Simulation summary

When neutral H in an interstitial position (H_i) in trigonal RbK3Na2As2 (No. 156) (32 atoms per supercell, pure elements as reference) is calculated with PET-OMat-S (machine-learned potential), the ΔEf is 0.19 eV.
When the (10-11) surface plane of rhombohedral Ag2Cu2In (No. 166) (slab thickness = 10.0 Å) is calculated with SG4, the work function Φ is 3.94 eV.
When monoclinic YSc2Al3N6 (No. 10) is calculated with PET-MAD-S 1.6 (machine-learned potential) (remark: doubtful: the cell and its end members may not have kept one structure), the alloy formation enthalpy from the P2/m parent compounds YSc5N6 and YAl5N6 is 154.3 meV per atom.
We ran r²SCAN on Zn substituting for Cu (next to 4 Al, 4 Cu and 3 Ir) in Ir3Cu4Al3 (P-1) (1 in 12) and found that its ΔE_sub is -0.13 eV.
We ran LAK on a Te-on-S substitution (Te_S) in orthorhombic Fr2MgS2 (No. 72) (1 out of 12) (remark: doubtful: it includes the strain energy of another functional's geometry) and found that its ΔE_sub is 1.03 eV.
We ran MACE-MPA-0 (machine-learned potential) on Mn substituting for Co (next to 4 B, 2 Co and 9 Ni) in FeCo4Ni3B4 (Amm2) (1 in 12) and found that its ΔE_sub is -0.12 eV.
When the (010) surface of MgCN2 (Pnma) (4.9 Å film) is calculated with LDA, the ionization energy is 5.38 eV.
We ran LDA on the (0 0 1) surface plane of orthorhombic K2Pd3Te4 (No. 69) (slab thickness = 6.7 Å) (remark: doubtful: it includes the strain energy of another functional's geometry) and found that its surface energy per unit area is 0.13 J/m^2.
When a B-on-C substitution (B_C) in hexagonal TaMo3C2N2 (No. 187) (1 out of 8) is calculated with MACE-MPA-0 (machine-learned potential), the ΔE_sub is 0.03 eV.
When a neutral Au-on-In antisite defect (Au_In) (13-fold site) in trigonal Ni6AuAg3In2 (No. 156) (36 atoms per supercell, pure elements as reference) is calculated with PBEsol, the ΔEf is 0.44 eV.
When the neutral W self-interstitial (W_i) in monoclinic WTi2SnS8 (No. 12) (periodic cell with 36 atoms) is calculated with PBEsol, the N(E) within ~0.4 eV of EF is 0.348 states/eV per atom.
We ran r²SCAN on the (0 1 0) surface plane of orthorhombic Ti3AuAl2 (No. 65) (slab thickness = 17.6 Å) and found that its average nearest-neighbour interatomic distance is 2.747 Å, its film thickness measured between the outermost atomic centers is 15.73 Å and its minimum nearest-neighbour distance is 2.722 Å.